First-principles data

vdW-DF2 run on Ru2Si, (010) film, thickness: approx. 8 Å finished: work function φ = 5.1 eV
SevenNet-0 (machine-learned potential) run on trigonal BaCuTeO6 (11-20) (No. 149), 5.1 Å thin film finished: specific surface energy = 0.6 J/m^2
HSE06 run on monoclinic Y4As2SbBi (No. 10) (remark: doubtful: it includes the strain energy of another functional's geometry) finished: enthalpy of formation = -1.5 eV atom⁻¹
HSE06 run on CeNiSi4 (Cmcm) finished: theoretical Eg = 0.0 eV
r2SCAN run on hexagonal V5Cr (No. 194), neutral vanadium vacancy (Vac_V) (16-fold site), simulation box of 36 atoms finished: average DOS within approximately ±0.4 eV of the Fermi level = 0.919 states/eV per atom
HSE06 run on monoclinic CoSbS3 (No. 12) finished: theoretical Eg = 0.0 eV
v2-sregTM run on cubic V (111) (No. 227), 9.9 Å thin film finished: average DOS within approximately ±0.2 eV of the Fermi level = 0.971 states/eV per atom
HSE06 run on hexagonal Zr4GaN3 (No. 194), neutral Zr vacancy (VZr) (3-fold site), 48-atom supercell, elemental reference states (remark: doubtful: it includes the strain energy of another functional's geometry) finished: formation enthalpy = 3.7 eV
r2SCAN run on orthorhombic La5Sn2Ge (010) (No. 55), 19.0 Å thin film finished: average DOS within approximately ±0.2 eV of the Fermi level = 0.974 states/eV per atom
HSE06 run on tetragonal CrCuAl2 (No. 123), neutral Al antisite on the Cr site (AlCr), 32-atom supercell, elemental reference states (remark: doubtful: it includes the strain energy of another functional's geometry) finished: formation enthalpy = 0.8 eV
HSE06 run on rhombohedral YScPd4Sn2 (11-20) (No. 166), 9.3 Å thin film finished: work function φ = 3.7 eV
HSE06 run on tetragonal MnSn4Te5 (110) (No. 79), 13.8 Å thin film (remark: not the ground state) finished: net magnetization = 0.5 μ_B/atom